BEEF-vdW run on strontium indium nitride SrIn2N2 [P63/mmc], (11-20) surface plane, 3.5 Å thick finished: ionization potential (IP) = 3.25 eV
vdW-DF-C09 run on Sc6MoO12 [R-3], Sn substituting for Sc, 1 in 18 (remark: doubtful: it includes the strain energy of another functional's geometry) finished: energy of substitution = 6.33 eV
r2SCAN+SOC run on zirconium indium nitride Zr4InN3 [P63/mmc], neutral vacant zirconium site (Va(Zr)) (3-fold site), 48-atom supercell, referenced to the pure elements finished: formation enthalpy = 3.10 eV
HISS run on silver copper titanium sulfide Ag2Cu2TiS4 [I-42m], selenium substituting for sulfur (Se(S)), 1 of 16 replaced finished: calculated largest spacing between adjacent energy levels near the Fermi level = 2.739 eV, calculated E_gap (HOMO-LUMO) = 2.739 eV
PBEsol run on Hf6MnAsP [P-6] finished: near-Fermi-level density of states (DOS, window half-width ≈ 0.4 eV) = 0.802 states/eV per atom, spin polarization P close to the Fermi level = 0.02 %, max. atomic spin moment m_s = 0.805 μB, alloy formation enthalpy from the P-62m parent compounds Hf6MnAs2 and Hf6MnP2 = -1.310 meV atom⁻¹
r2SCAN run on cesium palladium hydride Cs3PdH5 [P4/mbm], neutral vacant hydrogen site (Va(H)) (6-fold site), 36-atom supercell finished: cell spin magnetic moment = 1 μB, max. atomic spin moment m_s = 0.026 μB
HSE06 run on hafnium tin platinum selenide Hf2Sn2PtSe10, freestanding sheet finished: electron affinity = 4.75 eV
r2SCAN run on lithium ozonide(010) surface [Imm2], 12.4 Å thick finished: workfunction = 6.48 eV
r2SCAN run on FeSi2 [Cmce], Rh substituting for Fe (site 2 of 2), 1 in 8 finished: cell spin magnetic moment = 1 μB, max. atomic spin moment m_s = 0.558 μB
HSE06 run on La-Co-In compound LaCoIn5 [P4/mmm], manganese substituting for cobalt (Mn(Co)), 1 of 4 replaced (remark: doubtful: it includes the strain energy of another functional's geometry) finished: energy of substitution = -1.41 eV
PET-MAD-S 1.6 (machine-learned potential) run on zirconium titanium nitride Zr5Ti2N7 [I4/mmm] finished: B_0 = 217 GPa
r2SCAN+SOC run on Pd3Sb2S2 [I213], neutral S vacancy, 28-atom cell, from the pure elements (remark: doubtful: it includes the strain energy of another functional's geometry) finished: formation enthalpy = 0.99 eV
PBEsol+U run on ordered In0.5Ga0.5MnO3 [R3] (remark: doubtful) finished: calculated largest spacing between adjacent energy levels near the Fermi level = 0.602 eV
PBEsol run on monoclinic lanthanum tantalate, molybdenum substituting for tantalum (Mo(Ta)), 1 of 4 replaced finished: cell spin magnetic moment = 0.999 μB, max. atomic spin moment m_s = 0.712 μB
EV93 run on calcium lanthanum ruthenium oxide CaLa2RuO6 [P21/c], silver substituting for calcium (Ag(Ca)), 1 of 4 replaced finished: cell spin magnetic moment = 9.001 μB, max. atomic spin moment m_s = 1.710 μB
HSE06+D3(BJ) run on Ta2WVS8 [P-6m2], Nb substituting for Ta, 1 in 6 (remark: doubtful) finished: cell spin magnetic moment = 8.355 μB